Calculated properties

We ran ωB97M-V//ωB97X-D3(BJ) on gaseous SnF2(OH)2 (name: difluorodihydroxotin) and found that its O 2p component of the MO emptied upon vertical ionization is 93 %, its F 2p component of the MO emptied upon vertical ionization is 4 % and its rms radius of the orbital vacated by ionization without geometry relaxation is 1.2 Å.
When Sn adatom on free-standing 1H-WSe2 monolayer with a W monovacancy is calculated with r²SCAN+rVV10 (remark: not checked against measurements; assumes that the spin changes freely; leaving the opening costs more), the energy barrier for passing through the monolayer from its lowest-energy site is 2.18 eV.
When an isolated [100] nanowire with a diameter of 0.81 nm, made of ruthenium monosilicide (RuSi) in Pm-3m, no. 221 (wire stoichiometry Ru6Si6, 12 atoms in the 1D unit cell) is calculated with RPBE on rescaled r²SCAN geometries (remark: this method missed its lab check on elements' work functions), the work function Φ is 4.34 eV.
When Si-Br scission by OH⁻ (aq., SiH2(SiH3)-Br cluster for post-halogen-etch Si) (3 more waters included explicitly, 1 mol dm⁻³ etchant, proceeds directly with no adduct) is calculated with ωB97M-V/C-PCM//B3LYP-D4 (remark: this method missed its lab check; rough, as its top isn't a saddle), the Gibbs free energy of activation ΔG‡ at 25 °C for the greatest climb from the reactants or any previously reached minimum is 35.9 kJ mol⁻¹ and the log10 of the Eyring rate constant per bond (s⁻¹) at 25 °C and 1 M etchant is 6.5.
When the second intermediate in the aqueous cleavage of the Si-O bond of SiF3-OAs(OH)2 (a cluster model of arsenic-doped oxide) by water (helped by H3PO4) (3 further explicit waters, etchant at 1 mol/L, associative path; at this point: adduct) is calculated with ωB97M-V/SMD//B3LYP-D4, the Si-O WBO (bond to leaving group) is 0.68, the IAO partial charge of the central Si is 1.99 e and the IAO atomic charge on the departing O atom is -0.94 e.
When interstitial N at the coincidence interface of B20 CoSi(001) with TiN(001) (one solute atom per 0.77 nm², matched at 4:9 surface cells, rotated by 0°, TiN strained by -2.4% and -2.4%) is calculated with RPBE (remark: the same calculation in r2SCAN missed its lab check; an idealized interface, with no sites tried inside the TiN; the interface was relaxed in a higher electronic state; the host has moments that may be an artifact), the free-surface minus interface segregation energy per solute atom (Rice-Wang, negative = embrittling), with the solute on the TiN fracture surface is 1.37 eV.
When the reaction triazole → C2H2N3* + H* (by N-H scission, opening one of the surface's Si-O bonds; triazole = 1,2,4-triazole) on amorphous SiO2 with 4.1 OH per nm² (1.45 nm² cell) is calculated with optB88-vdW//r²SCAN+rVV10 (remark: not checked against measurements; one patch of a glass that a learned potential made; the slab has a lower form), the energy change of reaction from isolated reactants to adsorbed products is -0.13 eV.
We ran optB88-vdW//rev-vdW-DF2 on an adlayer of atomic Si on Co(0001) (0.85 nm² cell) (remark: not checked against measurements; lies above a mixture of thinner and denser layers in rev-vdW-DF2) and found that its mean energy of formation per adsorbate from SiH4(g) and H2(g) at 4.7 per nm² is -0.65 eV, its mean energy of formation per adsorbate from SiH4(g) and H2(g) at 7.1 per nm² is -0.69 eV and its mean energy of formation per adsorbate from SiH4(g) and H2(g) at 9.4 per nm² is -0.70 eV.
We ran r²SCAN on PBEsol geometries on amorphous W2N (a-W2N) (rapidly cooled from the liquid state) (remark: a learned potential made the glass) and found that its approximate fractional W character of the projected DOS at εF is 93 % and its approximate fractional N character of the projected DOS at εF is 7 %.
When the aqueous cleavage of the Si-O bond of Si(OH)3-OSiH3 (a cluster model of SiO2) by OH⁻ (4 further explicit waters, etchant at 1 mol/L, associative path) is calculated with PBE0-D3(BJ)/SMD//B3LYP-D4 (remark: this method missed its lab check), the ΔGRC relative to isolated reactants (T = 25 °C) is -24.8 kJ mol⁻¹, the Gibbs free energy difference ΔG at 25 °C of transition state 1 (Si-O formation accompanied by H transfer) with respect to the sum of the isolated reactants is 45.1 kJ mol⁻¹, the G(adduct intermediate) − G(separated reactants) at 25 °C is 10.2 kJ mol⁻¹, the ΔG(isolated reactants → transition state 2) for cleavage of the Si–O bond at 25 °C is 32.6 kJ mol⁻¹ and the G(product complex) − G(separated reactants) at 25 °C is -22.6 kJ mol⁻¹.
We ran r²SCAN+rVV10 on pristine a-InGaZnO4 after substitution of S for 3.4 O/nm² (lateral cell area of 1.16 nm²) (remark: one patch of a glass that a learned potential made) and found that its mean Bader charge (added S bonded to 1 Ga and 1 In) is -0.85 e, its mean S-In bond length (added S bonded to 1 Ga and 1 In) is 2.381 Å and its mean S-Ga bond length (added S bonded to 1 Ga and 1 In) is 2.180 Å.
When the reaction N-H* + Ru(PhEt)(Et-chd) → N-Ru(PhEt)(Et-chd·H)* (Ru(PhEt)(Et-chd) = (1-ethyl-1,4-cyclohexadiene)(ethylbenzene)ruthenium) on AlN(0001) surface terminated by NH2 on three quarters of the top Al and by NH3 on the remaining quarter (supercell area 1.00 nm², p_gas = 10 Pa) is calculated with transition-state theory on rev-vdW-DF2//r²SCAN+rVV10 (remark: this method missed its lab check on sticking probabilities; a lower path may exist; crowded by its periodic images; the polar slab has an unscreened field; with estimated vibrations), the decadic logarithm of the rate coefficient in s⁻¹ for reaction out of the adsorbed state at 250 °C is -15.9.
When BaNi2Al9 in P6/mmm, no. 191 (relaxed using the r2SCAN functional) is calculated with r²SCAN+SOC + Boltzmann transport with a constant mean free path (remark: not checked against measurements), the transverse orbital magnetoresistance ratio averaged over three axes for field times mean free path of 100 T nm is 2.6 %, the transverse orbital magnetoresistance ratio averaged over three axes for field times mean free path of 1000 T nm is 55 %, the orbital magnetoresistance with field parallel to current (average of three axes, B times mean free path = 100 T nm) is 1.3 % and the orbital magnetoresistance with field parallel to current (average of three axes, B times mean free path = 1000 T nm) is 21 %.
We ran HISS on a-Al2O3/a-InGaZnO4 interface with a nearby oxygen vacancy (a-InGaZnO4 side of interface 1, d = 6.4 Å) (remark: one site in one model; shallow levels aren't counted; the defect moves or rebonds away from this site; a lower structure may be missing) and found that its preferred charge state for a Fermi level at the valence band top of amorphous InGaZnO4 is 2 e and its q at EF = E_CBM of amorphous InGaZnO4 is 0.00 e.
When BBB adsorbed on Si-terminated TaSi2(10-12) is calculated with rev-vdW-DF2 (remark: the surface itself rearranges), the q_Bader(ads) is -2.39 e, the work function change upon adsorption at one adsorbate per 1.53 nm² is -0.10 eV and the highest unscaled harmonic adsorbate frequency ω_max is 846 cm⁻¹.
We ran r²SCAN molecular dynamics on one impact of a neutral 14.3 eV Xe atom on clean (111) surface of platinum (angle to normal: 45°, impact parameters: 0.89 Å and 1.11 Å (two top-layer Pt atoms), slab temperature: 0 K, depth origin: topmost host atom, positive downward) (remark: one trajectory, not a mean) and found that its substrate kinetic energy Ek at 291.2 fs is 2.47 eV.
When Ru substitutional at the Mo site of freestanding single-layer 2H-MoSe2 is calculated with HSE06 (remark: may be a broken-symmetry spin state; such sites, shapes and spins missed their lab check), the net spin polarization N_↑ − N_↓ in the -1 charge state is 1 μB.
When Ag migration by the vacancy mechanism in Ti2CN in I41/amd (an ordered alloy, on Ti's site, paired with a vacancy of Ti) is calculated with r2SCAN, the Bader atomic charge of silver in the transition-state configuration is 0.00 e, the magnetic moment of Ag at the transition state is 0.0 μB, the relaxation volume ΔV_rel at the transition state is 9.5 Å³, the closest Ag-N contact in the saddle-point configuration is 2.30 Å, the closest Ag-C contact in the saddle-point configuration is 2.45 Å and the closest Ag-Ti contact in the saddle-point configuration is 2.68 Å.
We ran rev-vdW-DF2 on the reaction Ir(MeCp)(cod)* + O* → Ir(MeCp)* + cyclo[CH(O)CH2CH2CHCHCH2CH2CH]* on Ir(211) (cod: 1,5-cyclooctadiene) (remark: a much lower path may exist) and found that its dTS(Ir-C), breaking bond is 2.44 Å, its C-O bond length in the transition state (forming bond) is 1.89 Å, its magnitude of the TS imaginary frequency with the slab atoms held fixed is 485 cm⁻¹, its Bader charge on the adsorbate in the transition state (net) is -0.53 e and its ZPVE correction to the forward barrier height is -0.09 eV.
When a Si atom (in C4H12NSi; bonded to N and 2 C, and to N of the surface) of the adsorbed product of the step N-H* + SiMe2(NMe2)2 → N-SiMe2(NMe2)* + HNMe2 on β-Si3N4 (0001) with surface densities of 6.0 nm⁻² for NH2 and 6.0 nm⁻² for NH (coverage = 0.67/nm2) is calculated with r²SCAN ΔSCF on r²SCAN+rVV10 geometries (remark: its lab check passed, but had no case like this; the product may have lower forms), the Si 2p3/2 XPS peak position on a binding-energy scale zeroed at the adsorbate-free surface's vacuum level and calibrated with one measured line is 104.86 eV, the Si 2p3/2 core-level shift with respect to the substrate line is 0.19 eV, the initial-state Si 2p3/2 chemical shift referenced to the substrate signal is -0.22 eV and the final-state contribution to the Si 2p3/2 core-level shift relative to the substrate peak is 0.41 eV.
We ran r²SCAN-D4/SMD//B3LYP-D4 on the Si(NH2)(OH)2-NH2 + H3PO4 reaction in water (Si–N bond breaking, silicon nitride cluster model) (associative pathway, 3 additional explicit waters, etchant concentration 1 mol/L) (remark: this method missed its lab check; the change with temperature is unreliable; ωB97M-V's Si-N barriers are far below those from measured etch rates) and found that its log10 of the Eyring rate constant per bond (s⁻¹) at 80 °C and 1 M etchant is 7.7 and its log10 of the Eyring rate constant per bond (s⁻¹) at 160 °C and 1 M etchant is 8.9.
We ran r²SCAN with HSE06 band edges on a Ni interstitial in InAl7N8 in Cm, no. 8 (ordered alloy) (remark: a lower state may be missing; less sure for a partly filled d or f shell; the host's gap may be too narrow) and found that its (2+/1+) CTL above the VBM is 1.92 eV, its (2+/1+) CTL below the CBM is 2.61 eV, its (1+/0) CTL above the VBM is 2.67 eV and its (1+/0) CTL below the CBM is 1.86 eV.
We ran RPBE on the Σ85 (11 7 0)[001] symmetric tilt grain boundary in bcc W (remark: the same calculation in r2SCAN missed its lab check) and found that its GB energy is 2.422 J/m^2.
We ran HSE06 on ZrO2:Y (Pca2₁, 18.8% cation-site substitution, 4.69% of O sites vacant for charge balance) (zero stress, single Zr26Y6O61 SQS, single domain, axis 1 ∥ long axis, axis 3 ∥ P (fluorite reference)) (remark: not checked against measurements; the polar phase is strongly distorted; a more distorted form of the stress-free polar phase is lower) and found that its piezoelectric constant e33 is 0.11 C/m², its piezoelectric constant e31 is 0.40 C/m², its piezoelectric constant e32 is -0.22 C/m², its piezoelectric constant e15 is 0.17 C/m² and its piezoelectric constant e24 is 0.74 C/m².